DFT results

ThNiCuSi2 (space group I-4m2)
functional: PBEsol
volume: 15.8 Å³ per atom

Cs2CdTe2 (space group Ibam), temperature: 300
functional: r2SCAN+rVV10
lattice thermal conductivity in its best direction at 300 K by the Boltzmann equation in r2SCAN: 0.96 W/(m K)
mean lattice thermal conductivity with one isotope of each element at 300 K by the Boltzmann equation in r2SCAN: 0.63 W/(m K)
share of the heat-carrying phonons' scattering that is by four-phonon collisions at 300 K by the Boltzmann equation in r2SCAN: 12.0 %
free path beyond which half of the heat is carried at 300 K by the Boltzmann equation in r2SCAN: 12.6 nm
lattice thermal conductivity along a at 300 K by the Boltzmann equation in r2SCAN: 0.51 W/(m K)
lattice thermal conductivity along b at 300 K by the Boltzmann equation in r2SCAN: 0.41 W/(m K)

1T-SnSe2, temperature: 300, carriers: holes, doping: 20
functional: AMSET, without screening, in r2SCAN with spin-orbit coupling
mobility of holes at 300 K by AMSET: 28 cm²/(V s)
Seebeck coefficient with 10²⁰ holes per cm³ at 300 K by AMSET: 207 μV/K
peak power factor with holes at 300 K by AMSET: 14.5 μW/(cm K²)

Ti3SiB4 (space group P-6m2), (10-13) face
functional: PBEsol
surface energy: 3.01 J/m²